Calculated properties

Within HSE06+D3, trigonal zirconium disulphide (P-3m1) is found to have a computed minimum direct band gap of 2.21 eV, a crystal density of 4.02 g/cm3 and a formation energy with respect to competing phases of -48 meV per atom. In the lab, it shows a density of 3.82 g/cm³ (pycnometry).

Within HSE06, pyrite-type CdS2 is found to have a computed minimum direct band gap of 2.45 eV, a crystal density of 4.58 g/cm3 and a formation energy with respect to competing phases of 86 meV per atom.

rhombohedral potassium metaborate (R-3c) was studied in HSE06, where its computed minimum direct band gap equals 5.98 eV.

Within r2SCANh, monoclinic Sr5Ta2O10 (P2_1) is found to have a computed minimum direct band gap of 4.72 eV, a computed band gap including spin-orbit coupling of 4.66 eV, a crystal density of 6.09 g/cm3 and a formation energy with respect to competing phases of 47 meV per atom.